Calculated properties

Ni6B2P (Immm) / DFT (r2SCAN) / resistivity times mean free path along worst axis: 16.4 ×10⁻¹⁶ Ω m²